Simulation summary

Formula & Space group & Case & Theory & Remark & Result \\
\hline
Rh$_{2}$PtIn & P4/mmm, No. 123 & - & PET-OMat-S (machine-learned potential) & - & shear modulus (Hill average) 72.81 GPa; Young's modulus (Hill average) 193.6 GPa; elastic constant C11 264.4 GPa; elastic constant C12 132.7 GPa; elastic constant C13 167.7 GPa; elastic constant C33 239.4 GPa \\
Zr$_{3}$SSe$_{5}$ & P3m1, No. 156 & pressurized to 1 GPa & r2SCAN+D3(BJ) & - & volume 24.3 Å³ per atom \\
ordered Hf$_{0.5}$Zr$_{0.5}$S$_{0.75}$Se$_{1.25}$ & P3m1, No. 156 & biaxial ε$_{∥}$ = +3%, (0001) plane & rev-vdW-DF2 & - & energy relative to the unstrained cell 18.95 meV/atom; mean in-plane stress, positive in tension 4.032 GPa \\
HfTeH$_{2}$ & I4mm, No. 107 & - & PET-OMat-S (machine-learned potential) & - & shear modulus (Hill average) 57.88 GPa; Young's modulus (Hill average) 139.9 GPa; elastic constant C11 214.8 GPa; elastic constant C12 17.14 GPa; elastic constant C13 31.94 GPa; elastic constant C33 138.2 GPa \\
AgSc$_{2}$In & P4/mmm, No. 123 & with the lattice vectors of MgSc$_{2}$In & PBEsol & without LO-TO splitting & highest zone-center phonon 217 cm⁻¹ \\
ordered ZrTaAl$_{0.75}$Ga$_{0.25}$ & Amm2, No. 38 & - & SOGGA11 & - & volume 19.9 Å³ per atom \\
Cu$_{2}$CaGeTe$_{4}$ & I$\bar{4}$2m, No. 121 & - & HSE03 & - & calculated band gap 1.26 eV \\
MgTaCu$_{2}$ & P4/mmm, No. 123 & with the lattice vectors of MgTaRu$_{2}$ & HSE06 & - & density of states within about 0.2 eV of the Fermi level 0.328 states/eV per atom; mean Fermi velocity 6.553 10⁵ m/s \\
Mg$_{4}$AsSe$_{2}$Cl & I4/mmm, No. 139 & - & HSE06 & - & highest zone-centre vibration of the computed cell 279.4 cm⁻¹ \\
HgPd2Cu3 & P-3m1 & - & vdW-DF-cx & doubtful: it includes the strain energy of another functional's geometry & energy of mixing from PdCu and HgCu in the Pm-3m structure -43.77 meV/atom \\
ordered PbSe$_{0.2}$Te$_{0.8}$ & R$\bar{3}$m, No. 166 & - & SevenNet-0 (machine-learned potential) & - & formation energy -0.46 eV per atom \\
RbGaH$_{4}$ & F$\bar{4}$3m, No. 216 & +1% biaxial strain in (111), no Poisson relaxation & r2SCAN & - & mean distance to the nearest neighbour 1.844 Å; shortest distance from Rb to its first shell of neighbours 3.152 Å; longest distance from Rb to its first shell of neighbours 3.169 Å \\